First-principles data

Formula; Symmetry; System; Theory; Remark; Result; experiment
monoclinic Sc2CoGaGe; No. 12; -4.5% uniaxial strain along [100], other dimensions held; vdW-DF-cx; -; mean density of states in a window of roughly ±0.2 eV centred on E_F 0.650 states/eV per atom; -
monoclinic TiCrP8; No. 5; -; r²SCAN; doubtful; E_form -0.39 eV atom⁻¹; -
tetragonal BaAgSeF; No. 129; -; HSE06; doubtful: it includes the strain energy of another functional's geometry; E_form -2.22 eV atom⁻¹; -
CBrN; Pmmn; at 1.5 GPa; r2SCAN+D3(BJ); without LO-TO splitting; top zone-centre optical mode 2249 cm⁻¹; -
CoPd3; P63/mmc; -; GGA-PBEsol; -; "second-order elastic constant C13 145.2 GPa; second-order elastic constant C33 330.0 GPa; second-order elastic constant C44 38.41 GPa; largest local spin magnetic moment μ_spin 2.121 μB; Hill-averaged Poisson ratio 0.375; aggregate compressional wave velocity V_P 4.942 km s⁻¹"; CoPd3 (phase not stated): ordered moment = 2 μB (for Co, neutron diffraction)
orthorhombic Fr3KBr4; No. 65; +1.5% uniaxial strain along [010]; rSCAN; -; average electron effective mass 0.36 m₀; -
CaNiCoC2; I-4m2; -; HSE06; -; "second-order elastic constant C33 226.7 GPa; second-order elastic constant C44 19.89 GPa; Hill-averaged Poisson ratio 0.305; aggregate compressional wave velocity V_P 6.278 km s⁻¹; aggregate shear-wave velocity V_S 3.325 km s⁻¹; elastic-constant Debye temperature T_D 492.3 K"; -
trigonal InScN2; No. 164; -; r2SCAN+rVV10; -; "volumetric mass density 5.549 g/cm³; average distance from each atom to its closest neighbor 2.158 Å; unit cell dimension a 3.736 Å; lattice constant c 9.296 Å; average distance from the In site to its 5 nearest neighbors 2.250 Å"; -
rhombohedral AuVS2; No. 166; at 15 GPa; r²SCAN; -; "mean density of states in a window of roughly ±0.2 eV centred on E_F 0.384 states/eV per atom; Fermi-surface average of v_F 4.135 10⁵ m/s"; -
triclinic C8H6F3NO; No. 2; at 4.5 GPa; B3PW91; -; calculated smallest valence-to-conduction band gap at the same k-point 4.467 eV; -
trigonal Ti3VS3Se5; No. 156; -; HSE06+D3(BJ); -; magnetization M 0.09 μB per atom; -
trigonal Ti5Cu3Ga2; No. 156; -; GGA-PBEsol; -; "mean density of states in a window of roughly ±0.2 eV centred on E_F 0.810 states/eV per atom; spin polarisation in the vicinity of the Fermi level -1.62 %; largest local spin magnetic moment μ_spin 0.176 μB"; -
orthorhombic C2N2Te; No. 64; -; optPBE-vdW; -; optical transition energy (median) 6.738 eV; -
tetragonal Os2PO5; No. 141; -2% uniaxial strain along [001]; PET-MAD-S 1.6 (machine-learned potential); -; volume per atom 11.5 A^3/atom; -
LaCuSbS; R-3m; -; GGA-PBEsol; -; mean density of states in a window of roughly ±0.2 eV centred on E_F 0.412 states/eV per atom; -
CaTiIrAl; F-43m; -; B1WC; -; "Hill-averaged Poisson ratio 0.321; aggregate compressional wave velocity V_P 5.241 km s⁻¹; aggregate shear-wave velocity V_S 2.690 km s⁻¹; elastic-constant Debye temperature T_D 353.4 K"; -